Computed values

formula, symmetry, system, method, remark, computed highest occupied to lowest unoccupied eigenvalue gap [eV]
NbTe4, "C2/c, no. 15", "Lu on the Nb site (LuNb), 1/8 substitution", LDA, -, 0.000
CdSnGe2O7, "Imma, no. 74", "Cu on the Cd site (CuCd), 1/4 substitution", optB88-vdW, doubtful: the cell's symmetry or starting geometry may have kept it from a lower structure, 0.153